Calculated properties

compound	symmetry	method	result
Ba2RhIr3Sb4	P-4m2, no. 115	DFT (r2SCAN)	magnetic moment at the Rh site 0.37 Bohr magnetons
Ac2ZnCoO6	Fm-3m, no. 225	hybrid DFT (HSE06)	computed band gap E_g 1.99 eV